CrCsO7V2 [No. 13] was studied in r2SCAN+DMFT at 600 K, paramagnetic, where its maximum root-mean-square z component of the instantaneous local moment in DMFT equals 3.03 μ_B, its largest screened local moment along one axis from paramagnetic DMFT equals 2.87 μ_B and its Eg (DMFT, paramagnetic) equals 2.11 eV.